DFT results

polar orthorhombic HfO$_2$ (Pca2$_1$), fluorine–silicon defect pair (F$_{\mathrm{O}}$–Si$_{\mathrm{Hf}}$), charge 0, spin 1/2, on the O site with 3 Hf at a mean 2.10 Å, about C1 symmetry, nucleus: O with 1 Si at 1.72 Å and 3 Hf at 2.27 to 2.33 Å, 1.72 Å from the atom with the most spin; HSE06 (remark: this charge is never the stable one; the electron may be partly the host's own); smallest-magnitude principal value of the ¹⁷O hyperfine tensor -49.9 MHz; intermediate-magnitude principal value of the ¹⁷O hyperfine tensor -50.0 MHz; largest-magnitude principal value of the ¹⁷O hyperfine tensor -74.2 MHz; core contribution to the ¹⁷O Fermi contact term 5.45 MHz
(0001) surface of β-Si$_3$N$_4$ covered with 6.0 F/nm² and 6.0 NH/nm², reaction Si* + F* + C2H6(g) → Si(C2H5)* + HF(g) at a top Si atom (originally bonded to 3 N and 1 F), 1.50 nm² cell; HSE06-D3(BJ)//r²SCAN+rVV10 (remark: not checked against measurements); ligand-uptake reaction energy 1.56 eV
rock salt Zn0.67Mg0.33O with Ce on 4.17% of the cation sites and compensating vacancies on 4.17% of the cation sites, stress-free, one quasi-random Zn28Mg16Ce2O48 cell; r²SCAN+rVV10; effective number of nearest neighbors of Zn 5.7; mean bond distance of Zn to its bonded neighbours 2.115 Å; effective number of nearest neighbors of Mg 5.9; mean bond distance of Mg to its bonded neighbours 2.106 Å; effective number of nearest neighbors of Ce 5.8; mean bond distance of Ce to its bonded neighbours 2.227 Å
amorphous oxide of In and Ga in the atomic ratio 1:5, Ga atom (bonded to 5 O; 3.82 Å from the defect) at an O vacancy holding one H (charge +1; as H on metal; the missing O was bonded to 3 Ga; nearest metals Ga at 1.7 Å, Ga at 2.1 Å, Ga at 2.2 Å, Ga at 3.4 Å and Ga at 3.6 Å); HSE06 on r²SCAN geometries (remark: such values missed their lab check; a learned potential made the glass; the structure isn't a minimum in HSE06); ⁷¹Ga quadrupolar coupling constant C_Q -20.7 MHz
amorphous multicomponent oxide with In, Ga and Zn cations in a mole ratio of 1:3:6, Zn atom (bonded to 4 O; 2.55 Å from the defect) at interstitial H (charge -1; as a hydroxyl; nearest metals Zn at 2.4 Å, Ga at 2.4 Å, Zn at 2.5 Å, Zn at 2.6 Å and Ga at 2.6 Å); r2SCAN (remark: such values missed their lab check; a learned potential made the glass; metals trap two of the electrons, and in HSE06 such forms are almost never as stable as charge +1; includes a lasting rearrangement of the glass); C_Q(⁶⁷Zn) -14.5 MHz; quadrupole asymmetry parameter η 0.89
α-Al$_2$O$_3$, lanthanum–lanthanum defect pair (La$_{\mathrm{Al}}$–La$_{\mathrm{Al}}$), charge -1, spin 1/2, about C1 symmetry; PBEsol on HSE06 geometries; total spin population on the Al atoms 0.17 electrons; total spin population on the La atoms 0.44 electrons; total spin population on the O atoms 0.39 electrons
zinc blende GaAs (F$\bar{4}$3m), beryllium–nitrogen defect pair (Be$_{\mathrm{Ga}}$–N$_{\mathrm{As}}$), charge -1, C3v symmetry, local vibrational mode: the highest of 4, shared by the defect's N and Be; RPBE at r²SCAN's lattice; harmonic frequency calculated in the 64-atom host supercell with one k-point 578 cm⁻¹
HfSiO4 (I41/amd), B on Si's site next to Y on Hf's site, charge 0; r2SCAN; atoms-in-molecules (AIM) charge of one hafnium atom 5.2 Å from the defect's center 2.71 e